DFT results

With HSE06 on r2SCAN+rVV10 geometries, we obtain for antipolar Pbca-ZrO2 with 6.25% of the host cations replaced by germanium and 6.25% by tin (no applied stress, one SQS realization with cell contents Zr28Ge2Sn2O64) (remark: not checked against measurements) a shift of the highest occupied level from its position in the polar Pca2_1 phase, using anion alignment of 0.12 eV and a conduction-band-minimum shift from the polar Pca21 phase's value, anion-aligned of -0.34 eV.

With HSE06 on r2SCAN+rVV10 geometries, we obtain for tetragonal P42/nmc ZrO2 co-doped with La on 3.12% of cation sites and H on 1.56% of anion sites (no applied stress, one SQS realization with cell contents Zr31LaO63H) (remark: not checked against measurements) a shift of the highest occupied level from its position in the polar Pca2_1 phase, using anion alignment of 0.10 eV and a conduction-band-minimum shift from the polar Pca21 phase's value, anion-aligned of 0.11 eV.

With HSE06 on r2SCAN+rVV10 geometries, we obtain for lanthanum and hydrogen co-doped monoclinic ZrO2 (P21/c) with cation-site and anion-site dopant fractions of 6.25% and 3.12% respectively (no applied stress, one SQS realization with cell contents Zr30La2O62H2) (remark: not checked against measurements) a shift of the highest occupied level from its position in the polar Pca2_1 phase, using anion alignment of -0.04 eV and a conduction-band-minimum shift from the polar Pca21 phase's value, anion-aligned of -0.11 eV.

Calculations on tetragonal (P42/nmc) Hf0.5Zr0.5O2 with Sc on 6.25% of the cation sites and W on 3.12% of the cation sites (stress-free, one quasi-random Zr15Hf14Sc2WO64 cell) with HSE06 on r2SCAN+rVV10 geometries (remark: not checked against measurements) yield a shift of the highest occupied level from its position in the polar Pca2_1 phase, using anion alignment of -0.16 eV and a conduction-band-minimum shift from the polar Pca21 phase's value, anion-aligned of 0.15 eV.